DFT results

When monoclinic Ba2LaNbO6 (space group C2/m, no. 12) (-0.75% (010) biaxial strain) is calculated with r²SCAN, the longest La bond length in the first coordination shell is 2.382 Å and the strain along the (010) plane normal is 0.667 %.